Simulation summary

## Si(100)-(2×1) with two H atoms per dimer, one at each end, surface Si atom (bonded to H and 2 Si, and to Co of the adsorbate; 0.3 Å above the adsorbate-free surface's top heavy atom) beside the adsorbed product of the step Si-H* + CoCp2 → Si-Co(C5H5)* + CpH, coverage 0.85 × 10¹⁴ cm⁻²
r²SCAN ΔSCF on r²SCAN+rVV10 geometries results
remark: its lab check passed, but had no case like this; the product may have lower forms
Si 2p3/2 core-level binding energy (CLBE, from the surface's pre-adsorption vacuum level, aligned to one measured peak): 104.10 eV
XPS chemical shift of Si 2p3/2 from the substrate component: 0.25 eV
initial-state contribution to the substrate-referenced silicon 2p3/2 binding-energy shift: 0.09 eV
final-state contribution to the Si 2p3/2 core-level shift relative to the substrate peak: 0.16 eV

## uncovered (111) face of CoSi2 with a terminal silicon–cobalt–silicon trilayer, surface Si atom (bonded to 3 Co and 3 Si, and to Cl and Ta of the adsorbate; level with the adsorbate-free surface's top heavy atom; one of 2 alike) beside intact adsorbed TaCl5, coverage 0.91 × 10¹⁴ cm⁻²
RPBE ΔSCF on r²SCAN+rVV10 geometries results
remark: its lab check passed, but had no case like this; at best metastable, as a reacted form is lower
Si 2p3/2 binding energy (referenced to the Fermi level, calibrated to one measured line): 99.68 eV
XPS chemical shift of Si 2p3/2 from the substrate component: 0.19 eV

## bare NiSi(010), in the setting Pnma, whose b is the shortest axis, surface Si atom (bonded to 4 Ni and Si, and to C of the adsorbate; 0.2 Å above the adsorbate-free surface's top heavy atom; one of 2 alike) beside reacted AlMe3 (split into C2H6Al (on Ni and Si) and CH3 (on Si)), coverage 0.89 per nm²
RPBE ΔSCF on r²SCAN+rVV10 geometries results
remark: its lab check passed, but had no case like this; the thin slab distorts; the surface is metastable, as it has a lower form; other products may be lower
Si 2p3/2 binding energy (referenced to the Fermi level, calibrated to one measured line): 99.33 eV
XPS chemical shift of Si 2p3/2 from the substrate component: -0.34 eV

## α-cristobalite SiO2(101) with 4.9 Q³ silanols/nm², Si atom (in a molecule with no bond to the surface; bonded to O and 3 C) of intact adsorbed SiMe3(OEt), coverage 0.61 × 10¹⁴ cm⁻²
HSE06 ΔSCF on r²SCAN+rVV10 geometries results
remark: its lab check passed, but had no case like this
Si 2p3/2 core-level binding energy (CLBE, from the surface's pre-adsorption vacuum level, aligned to one measured peak): 106.43 eV
XPS chemical shift of Si 2p3/2 from the substrate component: -2.26 eV

## bare C54-phase TiSi2(001), surface Si atom (bonded to 2 Si and 5 Ti; 2.2 Å below the surface's top heavy atom; one of 16 alike)
RPBE ΔSCF on r²SCAN+rVV10 geometries results
remark: its lab check passed, but had no case like this; the thin slab distorts; the surface is metastable, as it has a lower form
Si 2p3/2 binding energy (referenced to the Fermi level, calibrated to one measured line): 99.21 eV
XPS chemical shift of Si 2p3/2 from the substrate component: 0.13 eV

## (0001) face of beta-Si3N4 bearing 6.0 NH2 and 6.0 NH species per square nanometre, Si atom (in ClH7HfN3Si; bonded to 2 H, 2 N and Cl) of the adsorbed product of the step Hf-N-H* + SiH2Cl2 → Hf-N-SiH2Cl* + HCl (earlier: HfCl4 binds at N-H and loses Cl as HCl, then NH3 replaces the grafted group's Cl with NH2, releasing HCl (three times)), coverage 0.67 × 10¹⁴ cm⁻²
HSE06 ΔSCF on r²SCAN+rVV10 geometries results
remark: its lab check passed, but had no case like this; the product may have lower forms
Si 2p3/2 core-level binding energy (CLBE, from the surface's pre-adsorption vacuum level, aligned to one measured peak): 104.08 eV
XPS chemical shift of Si 2p3/2 from the substrate component: -0.60 eV

## bare Ru(0001), Si atom (in CH3Cl2Si; bonded to C and 2 Cl, and to Ru of the surface) of reacted SiMeCl3 (split into CH3Cl2Si (on Ru) and Cl (on Ru)), coverage 0.99 per nm²
r²SCAN ΔSCF on r²SCAN+rVV10 geometries results
remark: its lab check passed, but had no case like this; other products may be lower
Si 2p3/2 binding energy (referenced to the Fermi level, calibrated to one measured line): 100.84 eV

## Ir(111), with a quarter layer of O in fcc hollows (2×2), Si atom (in SiH2; bonded to 2 H, and to O and Ir of the surface) of reacted SiH4 (split into SiH2 (on Ir and O) and 2 × H (on Ir)), coverage 0.98 per nm²
r²SCAN ΔSCF on r²SCAN+rVV10 geometries results
remark: its lab check passed, but had no case like this; other products may be lower
Si 2p3/2 binding energy (referenced to the Fermi level, calibrated to one measured line): 100.03 eV